Simulation summary

Formula  Space group  System  Theory  Remark  Mean electron mass [m_e]
MgCdI4  P2/m  -  r2SCAN+D3(BJ)  -  0.40
monoclinic IrTaO4  C2/m, no. 12  -  r2SCAN+D3(BJ)-ATM  -  0.62
Cd4ZnSeTe4  R3m  -  r2SCAN  -  0.10
orthorhombic SrSbO2Cl  Cmcm, no. 63  -  LDA  -  0.68
triclinic Fe2SiGe7As3P5  P1, no. 1  -  PBEsol  -  0.31
monoclinic Zn2SrRb2SeS3  Cm, no. 8  -  r2SCAN  -  0.29
Sc2S3  P-3m1  sheet, 1 layer  rev-vdW-DF2  -  0.83
monoclinic HfCu2Se2Te  C2/m, no. 12  -  optB88-vdW  -  0.88
hexagonal In2SrN2  P6_3/mmc, no. 194  -  r2SCAN  -  0.10
trigonal PbLiRbCl6  P312, no. 149  -  r2SCAN  -  1.22
triclinic SnCd2Se3S  P1, no. 1  -  PBEsol  -  0.10
cubic MoMgCaBaO6  F-43m, no. 216  -  PBEsol  -  1.02
Sr2NF  Fd-3m  -  vdW-DF2  -  0.35
rhombohedral Ni2TiZrGe2  R3m, no. 160  -  r2SCAN  -  0.83
rhombohedral ZnMg3C4N8  R-3m, no. 166  -  PBEsol  -  0.64
orthorhombic VNb2In4PO16  Imm2, no. 44  -  PBEsol  -  0.91
tetragonal Ba2Ca2SbBiS  I4mm, no. 107  -  r2SCAN  -  0.24
CuP2BiSe6  R-3  -  r2SCAN+D3(BJ)  -  0.21
orthorhombic Ga4InP4Sb  Imm2, no. 44  -  r2SCAN  -  0.32
lithium niobate-type TiMgO3  -  -  vdW-DF3-opt1  -  1.85
orthorhombic ordered Ga0.5Al0.5Sb  Pmn2_1, no. 31  -  r2SCAN  -  0.16
AlNbO4  C2/c  -  vdW-DF-cx  doubtful  3.85
orthorhombic La4SOSe4  Amm2, no. 38  -  PBEsol  -  0.53
InSnCrF6  P3  -  vdW-DF  -  1.54
Sr2CaO3  P-3m1  -  HSE06  -  0.52
tetragonal MgRbP  P4/nmm, no. 129  -  LDA  doubtful: the result may owe much to the strain of another method's geometry  0.16
monoclinic SrS6  C2/c, no. 15  -  r2SCAN  -  1.06
monoclinic ZrHf4S4Se6  Cm, no. 8  -  r2SCAN+D3(BJ)  doubtful  0.64
triclinic AgBSe2  P-1, no. 2  atomically thin sheet, 1 ML  rVV10  -  0.51
monoclinic SnMg3STeSe2  Cm, no. 8  -  r2SCAN  -  0.35
tetragonal Bi4PtNiRu2Ti4  I-4, no. 82  -  LDA  -  1.07
MgPbBr4  P2/m  sheet, 2 layers  LDA  -  0.36